Calculated properties

compound & space group & system & functional & remark & E$_f$ [eV per atom] \\
\hline
ZrIrSi & Pnma & - & DFT-r2SCAN & - & -1.20 \\
TiLa$_2$N$_2$Se$_2$ & I4/mmm & - & DFT-HSE06 & - & -1.97 \\
PdCo$_2$TiSi$_5$ & P3m1 & - & PET-OMat-S (machine-learned potential) & - & -0.46 \\
SrCaCu2As2 & P-3m1 & - & rMS-RPBEl & doubtful: it includes the strain energy of another functional's geometry & -0.79 \\
GaZnNi$_2$Y$_4$ & R$\bar{3}$m & - & DFT-HSE06 & - & -0.42 \\
Ba$_5$Si & P4/mmm & - & DFT-HSE06 & doubtful: it includes the strain energy of another functional's geometry & -0.06 \\
Ti5FeSn2O & Cm & - & DFT-r2SCAN & - & -0.83 \\
Al$_3$Tl$_2$P$_3$S$_3$ & Pmm2 & - & DFT-PBEsol & - & -0.38 \\
Cu2ZnSiO4 & C2/m & - & GAM & - & -1.20 \\
Al$_2$GaMg$_2$ & P2/m & - & DFT (LDA) & - & -0.03 \\
YHfN2 & R-3m & - & PET-OMat-S (machine-learned potential) & - & -1.86 \\
ZrPtPb & F-43m & - & AM05 & - & -0.67 \\
Ga$_2$Sc & P6/mmm & - & DFT-HSE06 & doubtful: it includes the strain energy of another functional's geometry & -0.61 \\
Hf4TeS & P-6m2 & P-6m2 order with 50% unlike pairs & DFT-r2SCAN & - & -0.78 \\
Sc$_2$KRbS$_4$ & P$\bar{6}$m2 & - & BLYP & doubtful: it includes the strain energy of another functional's geometry & -1.93 \\
Ge$_3$Sn$_2$S$_3$Te$_2$ & Cm & - & PET-OMAD-S (machine-learned potential) & - & -0.25 \\